Ca2 Hg1 O3 (R-3m) | PBEsol | mean atomic volume 15.6 Å^3/atom
Cd1 Ni1 O1 S1 (P4/nmm) | WC | electronic density of states near the Fermi level (within about 0.2 eV) 0.489 states/eV per atom